Computed values

Q: What does DD-r2SCAN give for C migration by the vacancy mechanism in HfSiO4 (space group I41/amd) (path: the lowest for long-range travel along one line, on O's site, paired with a vacancy of O, charge -2) (remark: a rival form or path lies close; not checked against measurements)?
A: The lowest principal value of the migration dipole tensor, P_saddle − ⟨P_ground⟩ with the ground state averaged over its orientations (positive when it dilates the lattice) is 6.8 eV, the intermediate principal value of the saddle-point elastic dipole tensor relative to the orientation-averaged ground state (positive = expansive) is 10.1 eV and the highest principal value of the activation elastic dipole tensor (saddle point minus orientation-averaged ground state, positive for expansion) is 21.0 eV.